1. amorphous gallium-zinc oxide (1:2 Ga:Zn), Zn atom (bonded to 4 O; 3.00 Å from the defect) at an O vacancy holding two H (charge 0; as two H on metals; the missing O was bonded to 2 Ga and 1 Zn; nearest metals Zn at 1.7 Å, Ga at 2.3 Å, Ga at 2.3 Å, Zn at 3.4 Å and Ga at 3.4 Å): r2SCAN (remark: such values missed their lab check; a learned potential made the glass) nuclear quadrupole coupling constant C_Q of ⁶⁷Zn 16.7 MHz, quadrupolar asymmetry parameter η_Q 0.62
2. amorphous gallium-zinc oxide (1:5 Ga:Zn), Zn atom (bonded to 4 O; 3.96 Å from the defect) at interstitial H (charge -1; as H on metal; nearest metals Zn at 1.6 Å, Zn at 1.7 Å, Zn at 2.5 Å, Zn at 3.0 Å and Ga at 3.0 Å): r2SCAN (remark: such values missed their lab check; a learned potential made the glass; usually not the lowest form at this charge; includes a lasting rearrangement of the glass) nuclear quadrupole coupling constant C_Q of ⁶⁷Zn 36.9 MHz, quadrupolar asymmetry parameter η_Q 0.34